| Formula | System | Functional | Remark | Zr 3d5/2 binding energy (referenced to the vacuum level of the adsorbate-free surface, calibrated to one measured line) [eV] |
|---|---|---|---|---|
| bare (-111) surface of monoclinic ZrO2 | surface Zr atom (bonded to 6 O, and to Cl of the adsorbate; 1.1 Å below the adsorbate-free surface's top heavy atom; one of 2 alike) beside intact adsorbed TaCl5, areal coverage of 0.75 per square nanometer | r2SCAN ΔSCF on r2SCAN+rVV10 geometries | its lab check passed, but had no case like this; its calibration, in a metal, may not carry over; less sure for a transition metal in a compound | 186.81 |